| crystal | symmetry | experimental value | functional | remark | theoretical band gap Eg [eV] |
|---|---|---|---|---|---|
| Dy15Mg2I16Cl31 | #1 | - | HSE06 hybrid DFT | 4f levels left out | 2.55 |
| LiCu3AlSbO6 | #188 | - | HSE06 hybrid DFT | - | 2.45 |
| Ca3GeI2 | #12 | - | HSE06 hybrid DFT | - | 1.17 |
| BaCdO2 | #154 | - | HSE06 hybrid DFT | - | 2.98 |
| TiS2 | #166 | TiS2 (CdI2 type, P-3m1): band gap 0.3 eV (single crystal) | HSE06+D3 | - | 0.42 |
| Ba2Ca2Cu2Ga2O6SeS | #11 | - | HSE06+D3 | - | 1.77 |
| Mn3FeAl2Ta2N8 | #7 | - | HSE06 hybrid DFT | - | 2.72 |
| BSe | #160 | - | HSE06 hybrid DFT | - | 2.60 |